Calculated properties

Task: estimate the r²SCAN+rVV10 result for a free-standing (110) film of 8 cation layers cut from tetragonal (P42/nmc) HfO2 (indexed on a 3.6 × 3.6 × 5.2 Å cell, bare) (remark: not checked against measurements; it may have no barrier to the lower form; only metastable).
Answer: vertical distance from cation layer 7 to cation layer 8, counted from the face where the vacuum level is higher 2.645 Å

Q: What does r²SCAN+rVV10 give for a freestanding (011)-oriented nonpolar Pbcn Hf0.5Zr0.5O2 thin film with a thickness of 8 cation layers (indexed with a = 4.9 Å, b = 5.7 Å, c = 5.2 Å, alternating Hf/Zr layers, coverage of 2 H2O per 38 Å² surface cell on each side) (remark: not checked against measurements; it may have no barrier to the lower form; sensitive to the arrangement of H; only metastable)?
A: The vertical distance from cation layer 7 to cation layer 8, counted from the face where the vacuum level is higher is 1.801 Å.